Simulation summary

1. RuBe5 (F-43m), (111) surface: DFT-r2SCAN (remark: on the second side of (111), next to Ru) barrier to splitting gaseous CH4 in r2SCAN 0.78 eV, barrier to splitting adsorbed CH4 in r2SCAN 0.83 eV, transition-state energy for splitting CH4 in r2SCAN 0.78 eV
2. Bi8 Rh5(10-1) slab (P-1): DFT-r2SCAN (remark: on (10−1), next to Rh) barrier to splitting gaseous CH4 in r2SCAN 1.44 eV, transition-state energy for splitting CH4 in r2SCAN 1.44 eV, energy of CH4's fragments side by side in r2SCAN 1.40 eV
3. La3 Tl2(001) slab (P4/mbm): DFT-r2SCAN (remark: on the La side of (001), next to La) barrier to splitting gaseous CH4 in r2SCAN 0.70 eV, barrier to splitting adsorbed CH4 in r2SCAN 0.81 eV, transition-state energy for splitting CH4 in r2SCAN 0.70 eV, energy of CH4's fragments side by side in r2SCAN -1.08 eV
4. Cu9 Ga2 Ir1 Pt4(111) slab (I4/mmm): DFT-r2SCAN (remark: on (111), next to Ir) barrier to splitting gaseous CH4 in r2SCAN 0.21 eV, barrier to splitting adsorbed CH4 in r2SCAN 0.31 eV, transition-state energy for splitting CH4 in r2SCAN 0.21 eV
5. Cu1 Ru1 Y2(110) slab (Fm-3m): DFT-r2SCAN (remark: on (110), C next to Ru and Y, H to Ru) barrier to splitting gaseous CH4 in r2SCAN 0.54 eV, barrier to splitting adsorbed CH4 in r2SCAN 0.69 eV, transition-state energy for splitting CH4 in r2SCAN 0.54 eV
6. Hf3 Sc5(10-10) slab (P-6m2): DFT-r2SCAN (remark: on the ScHf side of (10−10), next to Hf and Sc) barrier to splitting gaseous CH4 in r2SCAN 0.24 eV, barrier to splitting adsorbed CH4 in r2SCAN 0.44 eV, transition-state energy for splitting CH4 in r2SCAN 0.24 eV, energy of CH4's fragments side by side in r2SCAN -1.44 eV
7. Ba3 Hf5 O13(001) slab (Pmma): DFT-r2SCAN (remark: on (001), C next to Hf, H to Hf and O) barrier to splitting gaseous CH4 in r2SCAN 1.03 eV, barrier to splitting adsorbed CH4 in r2SCAN 1.21 eV, transition-state energy for splitting CH4 in r2SCAN 1.03 eV
8. Cl3 Eu3 Pt1(100) slab (I4132): DFT-r2SCAN (remark: on (100), C next to Eu, H to Eu and Pt) barrier to splitting gaseous CH4 in r2SCAN 1.13 eV, barrier to splitting adsorbed CH4 in r2SCAN 1.30 eV, transition-state energy for splitting CH4 in r2SCAN 1.13 eV, energy of CH4's fragments side by side in r2SCAN 0.55 eV
9. In4 Mo1 Ni8 Te8(0001) slab (P63/mmc): DFT-r2SCAN (remark: on (0001), next to Mo) barrier to splitting gaseous CH4 in r2SCAN 0.42 eV, barrier to splitting adsorbed CH4 in r2SCAN 0.86 eV, transition-state energy for splitting CH4 in r2SCAN 0.42 eV, energy of CH4's fragments side by side in r2SCAN -0.01 eV
10. Ir1 Sn1 Te1(100) slab (P21/c): DFT-r2SCAN (remark: on (100), next to Ir) barrier to splitting gaseous CH4 in r2SCAN 0.83 eV, transition-state energy for splitting CH4 in r2SCAN 0.83 eV, energy of CH4's fragments side by side in r2SCAN 0.44 eV
11. Bi11 Er11 Ni8(001) slab (C2): DFT-r2SCAN (remark: on (001), C next to Ni, H to Er and Ni) barrier to splitting gaseous CH4 in r2SCAN 0.25 eV, barrier to splitting adsorbed CH4 in r2SCAN 0.46 eV, transition-state energy for splitting CH4 in r2SCAN 0.25 eV, energy of CH4's fragments side by side in r2SCAN -0.08 eV
12. Pd4 Te1(102) slab (P-421c): DFT-r2SCAN (remark: on (102), next to Pd) barrier to splitting gaseous CH4 in r2SCAN 0.65 eV, barrier to splitting adsorbed CH4 in r2SCAN 0.89 eV, transition-state energy for splitting CH4 in r2SCAN 0.65 eV
13. La3 Tl1(110) slab (Pm-3m): DFT-r2SCAN (remark: on (110), next to La) barrier to splitting gaseous CH4 in r2SCAN 0.60 eV, barrier to splitting adsorbed CH4 in r2SCAN 0.80 eV, transition-state energy for splitting CH4 in r2SCAN 0.60 eV, energy of CH4's fragments side by side in r2SCAN -0.84 eV
14. ordered ZrIn0.25Ga2.75(111) slab (I4/mmm): DFT-r2SCAN (remark: on (111), C next to Zr, H to Ga and Zr) barrier to splitting gaseous CH4 in r2SCAN 1.25 eV, barrier to splitting adsorbed CH4 in r2SCAN 1.39 eV, transition-state energy for splitting CH4 in r2SCAN 1.25 eV, energy of CH4's fragments side by side in r2SCAN 1.05 eV
15. Hf1 O6 Sn2(110) slab (P42/mnm): DFT-r2SCAN (remark: on (110), C next to Hf, H to Hf and O) barrier to splitting gaseous CH4 in r2SCAN 0.45 eV, barrier to splitting adsorbed CH4 in r2SCAN 0.80 eV, transition-state energy for splitting CH4 in r2SCAN 0.45 eV
16. Cu1 Se32 Zn32(11-20) slab (R3m): DFT-r2SCAN (remark: on the first side of (11−20), C next to Zn, H to Se) barrier to splitting gaseous CH4 in r2SCAN 1.8 eV, barrier to splitting adsorbed CH4 in r2SCAN 1.90 eV, transition-state energy for splitting CH4 in r2SCAN 1.80 eV, energy of CH4's fragments side by side in r2SCAN 1.11 eV
17. Re3 Ru1 Ti5(0001) slab (P3m1): DFT-r2SCAN (remark: on the second side of (0001), C next to Ti, H to Re and Ti) barrier to splitting gaseous CH4 in r2SCAN 0.42 eV, barrier to splitting adsorbed CH4 in r2SCAN 0.66 eV, transition-state energy for splitting CH4 in r2SCAN 0.42 eV, energy of CH4's fragments side by side in r2SCAN -0.29 eV
18. Ba1 Ge1 Pt1(210) slab (P213): DFT-r2SCAN (remark: on (210), C next to Ba, H to Ba and Ge) barrier to splitting gaseous CH4 in r2SCAN 1.1 eV, barrier to splitting adsorbed CH4 in r2SCAN 1.26 eV, transition-state energy for splitting CH4 in r2SCAN 1.10 eV, energy of CH4's fragments side by side in r2SCAN 0.73 eV
19. La5Tl3 (I4/mcm), (101) surface: DFT-r2SCAN (remark: on (101), next to La) barrier to splitting gaseous CH4 in r2SCAN 0.68 eV, barrier to splitting adsorbed CH4 in r2SCAN 0.87 eV, transition-state energy for splitting CH4 in r2SCAN 0.68 eV, energy of CH4's fragments side by side in r2SCAN -0.71 eV
20. La5 Tl2(011) slab (Pnma): DFT-r2SCAN (remark: on (011), next to La) barrier to splitting gaseous CH4 in r2SCAN 0.64 eV, barrier to splitting adsorbed CH4 in r2SCAN 0.84 eV, transition-state energy for splitting CH4 in r2SCAN 0.64 eV, energy of CH4's fragments side by side in r2SCAN -0.61 eV
21. Ge4 Hf2 Nb3(010) slab (Pnma): DFT-r2SCAN (remark: on (010), next to Hf and Nb) barrier to splitting gaseous CH4 in r2SCAN 0.78 eV, transition-state energy for splitting CH4 in r2SCAN 0.78 eV, energy of CH4's fragments side by side in r2SCAN 0.08 eV
22. O1 Sr1(10-10) slab (P63/mmc): DFT-r2SCAN (remark: on (10−10), C next to Sr, H to O and Sr) barrier to splitting gaseous CH4 in r2SCAN 0.27 eV, barrier to splitting adsorbed CH4 in r2SCAN 0.47 eV, transition-state energy for splitting CH4 in r2SCAN 0.27 eV
23. Ba3 Bi3 La2(0001) slab (P63/mcm): DFT-r2SCAN (remark: on the first side of (0001), next to Ba) barrier to splitting gaseous CH4 in r2SCAN 0.79 eV, barrier to splitting adsorbed CH4 in r2SCAN 0.93 eV, transition-state energy for splitting CH4 in r2SCAN 0.79 eV
24. Sr3TiO5 (P4/ncc), (101) surface: DFT-r2SCAN (remark: on (101), C next to Sr, H to O and Sr) barrier to splitting gaseous CH4 in r2SCAN 0.61 eV, barrier to splitting adsorbed CH4 in r2SCAN 0.84 eV, transition-state energy for splitting CH4 in r2SCAN 0.61 eV